First-principles data

HgP2 (space group Pna21)
functional: DFT-r2SCAN
remark: signs depend on the cell's orientation
Pockels tensor component r<sub>23</sub> (electronic part): 0.14 pm/V
Pockels tensor component r<sub>51</sub> (electronic part): -0.92 pm/V
Pockels tensor component r<sub>13</sub> (electronic part): -0.90 pm/V
Pockels tensor component r<sub>33</sub> (electronic part): 1.22 pm/V
Pockels tensor component r<sub>42</sub> (electronic part): 0.14 pm/V

HfP<sub>2</sub>S<sub>6</sub> (space group R3)
functional: r2SCAN and r2SCAN+rVV10
remark: signs depend on the cell's orientation
Pockels tensor component r<sub>22</sub> (electronic part): -0.68 pm/V
Pockels tensor component r<sub>41</sub> (electronic part): 0.00 pm/V
Pockels tensor component r<sub>33</sub> (electronic part): 0.16 pm/V
Pockels tensor component r<sub>11</sub> (electronic part): -0.03 pm/V
Pockels tensor component r<sub>51</sub> (electronic part): 0.09 pm/V
Pockels tensor component r<sub>13</sub> (electronic part): 0.06 pm/V

Ca<sub>3</sub>Sn<sub>2</sub>O<sub>7</sub> (space group Cmc2<sub>1</sub>)
functional: DFT-r2SCAN
remark: signs depend on the cell's orientation
Pockels tensor component r<sub>33</sub> (electronic part): -0.11 pm/V
Pockels tensor component r<sub>42</sub> (electronic part): 0.14 pm/V
Pockels tensor component r<sub>13</sub> (electronic part): 0.04 pm/V
Pockels tensor component r<sub>23</sub> (electronic part): 0.14 pm/V
Pockels tensor component r<sub>51</sub> (electronic part): 0.04 pm/V

Ba2As6O11 (space group P1)
functional: DFT-r2SCAN
remark: signs depend on the cell's orientation
Pockels tensor component r<sub>23</sub> (electronic part): -0.40 pm/V
Pockels tensor component r<sub>22</sub> (electronic part): -0.42 pm/V
Pockels tensor component r<sub>42</sub> (electronic part): -0.46 pm/V
Pockels tensor component r<sub>12</sub> (electronic part): -0.07 pm/V
Pockels tensor component r<sub>32</sub> (electronic part): -0.32 pm/V
Pockels tensor component r<sub>43</sub> (electronic part): -0.27 pm/V

lithium peroxide (Li<sub>2</sub>O<sub>2</sub>) (space group P-6m2)
functional: DFT-r2SCAN
remark: signs depend on the cell's orientation
Pockels tensor component r<sub>22</sub> (electronic part): 0.92 pm/V

RbZn<sub>2</sub>(BO<sub>3</sub>)Br<sub>2</sub> (space group R32)
functional: DFT-r2SCAN
remark: signs depend on the cell's orientation
Pockels tensor component r<sub>11</sub> (electronic part): -0.41 pm/V
Pockels tensor component r<sub>41</sub> (electronic part): 0.00 pm/V

Y<sub>3</sub>CuSiS<sub>7</sub> (space group P6<sub>3</sub>)
functional: DFT-r2SCAN
remark: signs depend on the cell's orientation
Pockels tensor component r<sub>33</sub> (electronic part): -0.55 pm/V
Pockels tensor component r<sub>13</sub> (electronic part): -0.02 pm/V
Pockels tensor component r<sub>51</sub> (electronic part): -0.02 pm/V
Pockels tensor component r<sub>41</sub> (electronic part): 0.00 pm/V

monocarboaluminate (Ca<sub>4</sub>Al<sub>2</sub>(CO<sub>3</sub>)(OH)<sub>12</sub>·5H<sub>2</sub>O)
functional: r2SCAN and r2SCAN+rVV10
remark: signs depend on the cell's orientation
Pockels tensor component r<sub>53</sub> (electronic part): 0.15 pm/V
Pockels tensor component r<sub>11</sub> (electronic part): -0.26 pm/V
Pockels tensor component r<sub>61</sub> (electronic part): -0.12 pm/V
Pockels tensor component r<sub>12</sub> (electronic part): -0.11 pm/V
Pockels tensor component r<sub>52</sub> (electronic part): -0.05 pm/V
Pockels tensor component r<sub>22</sub> (electronic part): -0.01 pm/V

SrAu<sub>2</sub>GeSe<sub>4</sub> (space group I222)
functional: r2SCAN and r2SCAN+rVV10
remark: signs depend on the cell's orientation
Pockels tensor component r<sub>41</sub> (electronic part): 2.42 pm/V
Pockels tensor component r<sub>63</sub> (electronic part): 2.12 pm/V
Pockels tensor component r<sub>52</sub> (electronic part): 1.75 pm/V

lanthanum fluoride selenide (LaSeF) (space group P-6m2)
functional: DFT-r2SCAN
remark: signs depend on the cell's orientation
Pockels tensor component r<sub>22</sub> (electronic part): -3.73 pm/V

KNbSi<sub>2</sub>O<sub>7</sub> (space group P4bm)
functional: DFT-r2SCAN
remark: signs depend on the cell's orientation
Pockels tensor component r<sub>33</sub> (electronic part): -2.73 pm/V
Pockels tensor component r<sub>51</sub> (electronic part): -0.84 pm/V
Pockels tensor component r<sub>13</sub> (electronic part): -0.85 pm/V

δ-GaSe (space group P63mc)
functional: r2SCAN and r2SCAN+rVV10
remark: signs depend on the cell's orientation
Pockels tensor component r<sub>33</sub> (electronic part): 0.10 pm/V
Pockels tensor component r<sub>51</sub> (electronic part): 0.06 pm/V
Pockels tensor component r<sub>13</sub> (electronic part): 0.05 pm/V